DFT results

Within r²SCAN+rVV10, As2 Be4 S1 (P3m1) is found to have a total magnetic moment per atom of 0.00 μB/atom.

La4NiSb5 (P4/nmm) was studied in r²SCAN+rVV10, where its V/N equals 30.6 Å3/atom.

Within DFT (r2SCAN), the (100) Fe1 Ir1 Si1 Ti1 surface (F-43m) is found to have a surface energy σ of 2.60 J/m².

Fe1 Mo1 Pt2 (I4/mmm) was studied in DFT (r2SCAN), where its mass density equals 15.49 g/cm3, its formation energy with respect to competing phases equals 79 meV atom⁻¹, its energy of cohesion equals 5.68 eV atom⁻¹ and its electronic density of states at the Fermi level N(E_F) equals 0.56 per eV per atom.

B6 Be13 C2 Si3 (P1) was studied in DFT (r2SCAN), where its total magnetic moment per atom equals 0.00 μB/atom.

Within r²SCAN+rVV10, Mg2 Se4 Zr1 (Cmmm) (remark: the crystal is unstable) is found to have a reaction energy ΔE_rxn for decomposition releasing Se(s) of 0.99 eV per Se atom.

Within r²SCAN+rVV10, Be1 Hg3 S4 (P31) is found to have a mass density of 6.98 g/cm3, a formation energy with respect to competing phases of 74 meV atom⁻¹ and an energy of cohesion of 2.72 eV atom⁻¹.

the (01-12) Ge1 La2 Rh3 surface (R-3m) was studied in DFT-PBEsol, where its surface energy σ equals 1.33 J/m².

Within r²SCAN+rVV10, As1 La4 O2 (I4/mmm) is found to have a V/N of 23.2 Å3/atom.

YBe[BO3(OH)](OH) (P21/c) was studied in r²SCAN+rVV10, where its mass density equals 3.85 g/cm3, its formation energy with respect to competing phases equals 35 meV atom⁻¹ and its energy of cohesion equals 5.95 eV atom⁻¹.

Al1 La2 N5 W1 (P21/c) was studied in DFT (r2SCAN), where its enthalpy of formation equals -1.33 eV atom⁻¹.

Mo3Fe2SiC (Fd-3m) was studied in DFT (r2SCAN), where its mass density equals 8.49 g/cm3, its formation energy with respect to competing phases equals -54 meV atom⁻¹, its energy of cohesion equals 5.77 eV atom⁻¹ and its electronic density of states at the Fermi level N(E_F) equals 0.32 per eV per atom.

Within DFT (r2SCAN), La2MgO4 (C2/m) is found to have a total magnetic moment per atom of 0.00 μB/atom.

Within DFT (r2SCAN), Fe1 Mn1 N2 (I-42d) is found to have a formation energy with respect to competing phases of 43 meV atom⁻¹ and an electronic density of states at the Fermi level N(E_F) of 0.34 per eV per atom.

Within r²SCAN+U, Mo2O3 (Fddd) is found to have a total magnetic moment per atom of 0.00 μB/atom.

In3 O3 Y1 (P3) was studied in DFT (r2SCAN), where its total magnetic moment per atom equals 0.00 μB/atom.

Within r²SCAN+U, Co2 Cu1 O3 (R3m) is found to have a shear modulus G of 55 GPa and a Young's modulus of 146 GPa.

Within r²SCANh, Hf3 N6 W1 (Ia-3) is found to have a calculated min. direct gap of 1.95 eV, a calculated band-gap energy (incl. SOC) of 1.86 eV, a mass density of 10.98 g/cm3 and a formation energy with respect to competing phases of 48 meV atom⁻¹.

the (111) dicalcium silicide surface (Fm-3m) was studied in DFT (r2SCAN), where its surface energy σ equals 0.55 J/m².

Ge3S5 (C2/c) was studied in r²SCAN+rVV10, where its V/N equals 24.4 Å3/atom.

Na4 Sn1 Te4 (P-421c) was studied in DFT (r2SCAN), where its calculated min. direct gap equals 1.19 eV.

Within DFT (r2SCAN), Nb5 Te4 (I4/m) is found to have a shear modulus G of 42 GPa and a Young's modulus of 107 GPa.

Al1 B1 Fe1 (Cmcm) (double counting: fixed, bands: pbesol, kelvin: 600) was studied in PBEsol+DMFT at 600 K with a fixed double counting, paramagnetic, where its PM-state E_gap (DMFT) equals 0.0 eV, its mass renormalisation factor within DMFT equals 2.35, its DMFT Sommerfeld coefficient per mole of formula units equals 19.6 mJ/(mol K²), its largest long-lived local moment along one axis in paramagnetic DMFT equals 0.79 μB and its largest equal-time local moment ⟨m_z²⟩^(1/2) from dynamical mean-field theory (DMFT) equals 1.80 μB.

Mn2 V5 Zn3 (P4/mmm) was studied in DFT (r2SCAN), where its V/N equals 13.4 Å3/atom.

Within r²SCAN+DMFT at 600 K with a fixed double counting, Fe8 Nb3 Zr1 (P3m1) (double counting: fixed, bands: r2scan, kelvin: 600) is found to have a magnetic-ion share of the DMFT DOS at the gap edge where that share is smaller (0 if gapless or if a wide band sets the gap) of 0.00 %.

Within r²SCAN+U, BFO (P213) is found to have a mass density of 7.83 g/cm3 and a formation energy with respect to competing phases of 132 meV atom⁻¹. When BiFeO3 (R3c) is measured, the density is 8.38 g/cm³ (bulk).

Within diffusion Monte Carlo on cohesion (with LDA's fixed nodes, against r²SCAN+rVV10), Cl2 F2 O5 (P212121) is found to have a DMC correction to the cohesive energy of -0.33 eV atom⁻¹.

Within DFT (r2SCAN), Co1 Si2 Sn2 (P-3m1) is found to have a mass density of 5.21 g/cm3, a formation energy with respect to competing phases of 263 meV atom⁻¹, an energy of cohesion of 4.09 eV atom⁻¹ and an electronic density of states at the Fermi level N(E_F) of 0.40 per eV per atom.

the (061) Co1 Si2 Sm1 surface (Cmcm) (no spin) was studied in DFT (r2SCAN), where its WF equals 3.87 eV.

Cs3Au3Bi2 (P21/m) was studied in DFT (r2SCAN), where its V/N equals 41.9 Å3/atom.

NiS (P-3m1) (no spin) was studied in r²SCAN+rVV10, where its mass density equals 4.70 g/cm3, its energy of cohesion equals 4.38 eV atom⁻¹ and its electronic density of states at the Fermi level N(E_F) equals 0.831 per eV per atom. In the lab, NiS (millerite, R3m) shows a cohesive energy of 4.12 eV per atom. In the lab, NiS (phase not stated) shows a density of 5.45 g/cm³.

Mg2Si3(BF4)4F12 (P3) was studied in DFT (r2SCAN), where its bulk modulus K equals 11 GPa.